Calculated properties

Y$_3$PSb$_2$ in I4/mmm, #139, (100) surface plane, 4.2 Å slab by HSE06 hybrid DFT → calculated lowest direct bandgap 1.557 eV
GeSb$_4$STe$_6$ in P$\bar{3}$m1, #164, Hg dopant on a Sb site (next to 6 Te), site fraction 1/16 by PET-OMat-S (machine-learned potential) (remark: doubtful: it includes the strain energy of another functional's geometry) → substitutional energy 0.39 eV
Ni$_2$YSiP in I4mm, #107 by HSE06 hybrid DFT → calculated bandgap 0.00 eV
marcasite-type ruthenium dinitride by HSEsol+SOC → calculated bandgap 0.00 eV